Within AM05, KMg₄Bi₃ in #123 is found to have a harmonic average of the effective mass of holes over crystal directions of 0.301 m_e, a G_VRH of 8.70 GPa, a VRH Young's modulus of 23.18 GPa, an elastic stiffness coefficient c11 of 55.86 GPa and an elastic stiffness coefficient c12 of 11.47 GPa.
Within optB88-vdW, Sr2CdP2 in Cmc21 is found to have a harmonic average of the effective mass of holes over crystal directions of 0.320 m_e.
MgY₂HfO₆ in #148 was studied in r²SCAN+D3(BJ)-ATM, where its harmonic average of the effective mass of holes over crystal directions equals 1.256 m_e.
Within r2SCAN, K₄STe in #166 (remark: doubtful: two programs disagree under PBEsol) is found to have a harmonic average of the effective mass of holes over crystal directions of 2.118 m_e.
Within TASK, KRhSe2 in R3m is found to have a harmonic average of the effective mass of holes over crystal directions of 1.320 m_e.
Be₄TeO₃ in #38 was studied in mBJ, where its harmonic average of the effective mass of holes over crystal directions equals 0.242 m_e and its median energy of optical transitions equals 7.192 eV.
Within PBEsol, Ga₆P₃Sb₂As in #8 (remark: doubtful: the gap is so narrow that the bands may be inverted) is found to have a harmonic average of the effective mass of holes over crystal directions of 0.123 m_e.
Within PBEsol, AlGa₃SiO₈ in #8 (remark: doubtful) is found to have a harmonic average of the effective mass of holes over crystal directions of 3.740 m_e.
Within SG4, Ca₂PtO₄ in #65 is found to have a harmonic average of the effective mass of holes over crystal directions of 1.684 m_e.
Sr₃BiBr₃ in #221 was studied in TASK, where its harmonic average of the effective mass of holes over crystal directions equals 0.428 m_e.
Within PBEsol, Ac4N2TeSeI2 in Cm is found to have a harmonic average of the effective mass of holes over crystal directions of 1.582 m_e, a highest Γ-point phonon frequency of the simulation cell of 458.3 cm^-1 and an alloy formation enthalpy from the C2/m parent compounds Ac₂NSeI and Ac₂NTeI of 10.50 meV per atom.
KGeP in R3m was studied in LDA, where its harmonic average of the effective mass of holes over crystal directions equals 0.260 m_e, its G_VRH equals 29.10 GPa, its VRH Young's modulus equals 71.08 GPa, its elastic stiffness coefficient c11 equals 92.13 GPa and its elastic stiffness coefficient c12 equals 23.18 GPa.
Within PBEsol, K₃Ag₃BiP in #160 is found to have a harmonic average of the effective mass of holes over crystal directions of 0.557 m_e, a G_VRH of 10.03 GPa, a VRH Young's modulus of 26.38 GPa, a highest Γ-point phonon frequency of the simulation cell of 304.5 cm^-1, an alloy formation enthalpy from the R-3m parent compounds K₃Ag₃Bi₂ and K₃Ag₃P₂ of 15.81 meV per atom and a polycrystalline Poisson's ratio ν (Hill average) of 0.315.
Within PBEsol, KYTe₂ in #164 is found to have a harmonic average of the effective mass of holes over crystal directions of 0.311 m_e, a G_VRH of 17.30 GPa, a VRH Young's modulus of 43.48 GPa, an elastic stiffness coefficient c11 of 53.86 GPa and an elastic stiffness coefficient c12 of 20.15 GPa.
Within r2SCAN, SrPbF₆ in #225 (remark: doubtful) is found to have a harmonic average of the effective mass of holes over crystal directions of 5.880 m_e.
Within rVV10, TlSnCl3 in R-3 (remark: doubtful) is found to have a harmonic average of the effective mass of holes over crystal directions of 2.020 m_e.